Calculated properties

Crystal; Space group; System; Theory; Remark; Substitution energy [eV]
NbWS2Se2; P3m1; N substituting for S (next to 3 Nb), 1 in 8; PET-MAD-S 1.6 (machine-learned potential); doubtful: it includes the strain energy of another functional's geometry; 0.89